DD-r²SCAN gives the complex formed by a substitutional B impurity and a substitutional Zn impurity (B_Si–Zn_Si) in Si-I (net spin moment: 1 μB for charge 0, 0 μB for charge -1) (remark: the spin is unsure) a (−/0) charge transition level above the VBM of 0.23 eV and a (−/0) charge transition level below the CBM of 0.92 eV. HSE06 gives La on Hf's site in monoclinic HfO2 [P21/c] (remark: less sure for a partly filled d or f shell; the host's gap may be too narrow; not checked against measurements) a (−/+) charge transition level above the VBM of 0.89 eV and a (−/+) charge transition level below the CBM of 4.79 eV. r²SCAN predicts that an extra Ru atom in organosilicate glass (SiCOH) with CH2 as a quarter of its bridges (most stable site in each amorphous cell, cell-averaged) (remark: not checked against measurements; the glass is a bond-switching model; an electronic state is unsure; inside a band) has a (2+/3+) charge transition level above the VBM of -1.31 eV. DD-r²SCAN gives a substitutional Se impurity at the O site (Se_O) in corundum (Al2O3) (net spin moment: 0 μB for charge +2, 1 μB for charge +1) (remark: one charge is never the lowest (negative U)) a (+/2+) charge transition level above the VBM of 3.33 eV and a (+/2+) charge transition level below the CBM of 6.82 eV. HSE06 predicts that amorphous indium gallium oxide (1:5 In:Ga) with one O replaced by N (O site, originally CN = 4 with r(O–Ga) = 1.89, 1.93, 2.06, 2.28 Å) (remark: a learned potential made the glass; not checked against measurements, and a related check on crystals missed; one site in one model; includes a lasting rearrangement of the glass) has a (−/+) charge transition level above the VBM of 1.70 eV. r²SCAN+rVV10 + SOC predicts that vanadium occupying one Mo lattice site in 2H-MoS2 (free-standing monolayer, ε_xx = ε_yy = +4%) (remark: such values missed their lab check) has a (−/0) charge transition level above the VBM of 0.47 eV, a (−/0) charge transition level below the CBM of 0.40 eV and a Fermi-level position of the 0/-1 charge-state transition, with the vacuum level as zero of -5.43 eV. HSE06 gives In on Bi's site in free-standing monolayer BiOCl (remark: such values missed their lab check) a (2−/0) charge transition level above the VBM of 3.27 eV, a (2−/0) charge transition level below the CBM of 0.50 eV and a Fermi-level position of the 0/-2 charge-state transition, with the vacuum level as zero of -4.91 eV. HSE06 predicts that N at an interstitial site (N_i) in 4H-SiC (net spin moment: 0 μB for charge +1, 1 μB for charge 0) has a (0/+) charge transition level above the VBM of 0.96 eV and a (0/+) charge transition level below the CBM of 2.18 eV.